Simulation summary

PET-OMat-S+D3(BJ) (machine-learned potential) gives Bi substituting for Se (site 1 of 4) in Ti2Sn3S6Se4 (P3m1) (1 in 12) (remark: doubtful: a label or description may not fit the structure that was computed) a substitution energy of 0.87 eV.
r2SCAN predicts that Hf6CN5 (P2/m, No. 10) has a lattice constant a of 4.541 Å, a lattice constant b of 4.541 Å and a lattice constant c of 7.199 Å.
HSE06 gives a (010)-oriented calcium zirconium trioxide surface (Cmcm, No. 63) (15.5 Å film) a theoretical smallest direct gap of 2.668 eV.
LDA gives a (110)-oriented L10 CoNi surface (8.6 Å film) a theoretical band gap of 0.00 eV.
SevenNet-l3i5 (machine-learned potential) predicts that Y4ScSb5 (I4/m, No. 87) has a bulk modulus of 61 GPa.
PBEsol+DMFT predicts that the (100) surface of Rb2CrCl4 (I4/mmm) (7.4 Å film) has a largest lasting moment of a d shell in the paramagnet of 3.957 μB and a largest instantaneous moment of a d shell of 4.006 μB.
PBEsol predicts that the (110) surface of ScGa2N3 (Cmc21) (9.7 Å film) has a surface energy of 1.54 J/m2.
r2SCAN+D3(BJ)-ATM predicts that an antimony-for-selenium substitution (Sb_Se) (next to 1 Mo and 2 Ti) in a sheet of Ti2ZrMoSe8 (1 in 16) (remark: doubtful: it includes the strain energy of another functional's geometry) has a substitution energy of 1.71 eV.
PET-OMAD-S (machine-learned potential) predicts that a phosphorus-for-arsenic substitution (P_As) (site 2 of 4) in InGa2Al3As6 (R3, No. 146) (1 in 24) has a substitution energy of -0.20 eV.
SCAN+rVV10 predicts that a titanium-for-scandium substitution (Ti_Sc) (site 1 of 2) in Sc2GaAl3N6 (P4mm, No. 99) (1 in 8) has a theoretical widest gap near the Fermi level of 0.696 eV and a theoretical gap between filled and empty levels of 0.000 eV.
PBEsol gives WTaAs3 (C2/m, No. 12) (remark: without LO-TO splitting) a highest zone-center phonon frequency of 274 cm-1.
rVV10 gives a two-dimensional (2D) nanosheet of Ca2HgBr6 (C2/m, No. 12) (1 layer) a theoretical band gap of 2.19 eV.